compound	case	functional	remark	¹¹⁵In C_Q [MHz]	electric field gradient asymmetry parameter
amorphous InGaZnO4 of low density (4.75 g/cm³)	In atom (with a share of the trapped electrons; neighbours O at 2.14, 2.16, 2.18, 2.33 and 2.41 Å; nearest metal In at 2.97 Å; 2.78 Å from the defect) at interstitial H (charge -1; as a hydroxyl; nearest metals Zn at 2.5 Å, In at 2.8 Å, Ga at 2.9 Å, In at 2.9 Å and Ga at 3.5 Å)	LAK on r2SCAN geometries	such values missed their lab check, which had only other elements; a learned potential made the glass; it may ionize in a larger cell; metals trap two of the electrons, and in HSE06 such forms are almost never as stable as charge +1; includes a lasting rearrangement of the glass	221	0.25